According to r²SCAN, the O-doped (11-21)[1-100] symmetric tilt GB in hcp Ti (one solute atom per 0.74 nm²) (remark: this method missed its lab check) has an E_seg,min (from a bulk Ti interstitial site, negative if bound) of 0.02 eV.